Computed values

Formula & Functional & Lowest optical phonon at the zone centre (negative if imaginary) [cm⁻¹] \\
\hline
rutile GeO₂ & PBE & 151.4 \\